At the r2SCAN+rVV10 level, wurtzite AlN with Cd replacing Al at the 180° domain wall on (10-10) (inversion domain boundary of zigzag IDB* type, charge state -1, wall area per defect 93 Å²) shows a d_min(Cd) at the lowest-energy domain-wall site of 2.15 angstrom, a net Bader charge of Cd at its preferred position at the wall of 0.96 e, a shortest cadmium bond in the energetically preferred domain of 2.16 angstrom and a Bader charge on Cd in the energetically favoured domain of 0.96 e.